| compound | space group | system | method | remark | result |
|---|---|---|---|---|---|
| cubic SiGe (110)/rhombohedral CuInO2 (11-20) heterojunction, coincidence cell 2 | - | - | r2SCAN+rVV10 with HSE06 band edges | - | valence band lineup (film measured from the substrate) 1.36 eV; conduction band lineup (film measured from the substrate) 0.679 eV |
| tetragonal Cu2HgGeS4 (001)/orthorhombic perovskite BaTiO3 (100) heterojunction | - | - | r2SCAN+rVV10 with HSE06 band edges | - | valence band lineup (film measured from the substrate) 1.67 eV; conduction band lineup (film measured from the substrate) -0.766 eV |
| TlZr deposited on a-SiO2 | - | - | DFT-r2SCAN | a learned potential made the glass | effective workfunction Φ_eff 3.90 eV; Φm,vac (separated metal slab) 3.88 eV; rigid work of separation 0.333 J/m2 |
| tetragonal MoSi2 (110)/InSe (0001) [P63/mmc] interface | - | - | r2SCAN+rVV10 | - | minimum interfacial distance 2.61 Å; interface dipole barrier -0.225 eV |
| cubic BAs (110)/orthorhombic Zn2SnO4 (010) [spinel (110)] interface | - | - | r2SCAN+rVV10 | - | work of separation (WoS) 2.57 J/m2; minimum interfacial distance 1.39 Å; interface dipole barrier 0.774 eV |
| monoclinic HfO2 (111)/tetragonal AlInAs2 (100) [zincblende (110)] interface | - | - | r2SCAN+rVV10 | - | work of separation (WoS) 1.15 J/m2; minimum interfacial distance 1.83 Å; interface dipole barrier -1.02 eV |
| face-centered cubic Al (111) contact to orthorhombic SrCaSn (001) | - | - | r2SCAN+rVV10 with HSE06 band edges | this method failed a lab check: a barrier's change between two metals on one substrate | n-type SBH 0.384 eV; p-type SBH 0.235 eV |
| PrRh2Si2 | I4/mmm | partner: Mg(0001), face: (1 0 3) | DFT-r2SCAN | - | W_adh with Mg(0001) (DFT, r²SCAN) 1.72 J/m2 |
| BiBrTe/PtTeSe van der Waals heterostructure | - | - | r2SCAN+rVV10 with HSE06 band edges | - | conduction band lineup (top layer measured from the bottom layer) -0.0639 eV |
| face-centered cubic Au (110)/tetragonal Sr2ZnN2 (110) interface, coincidence cell 4 | - | - | r2SCAN+rVV10 | - | minimum interfacial distance 2.14 Å; interface dipole barrier 2.30 eV |
| rhombohedral ZnSnO3 (11-20)/cubic SrTiO3 (110) interface | - | - | r2SCAN+rVV10 | - | work of separation (WoS) 2.84 J/m2; minimum interfacial distance 1.90 Å; interface dipole barrier 1.29 eV |
| orthorhombic AgCu2PS4 (110)/cubic ScPtSb (100) interface | - | - | r2SCAN+rVV10 | - | work of separation (WoS) 0.731 J/m2; minimum interfacial distance 2.40 Å; interface dipole barrier 0.0352 eV |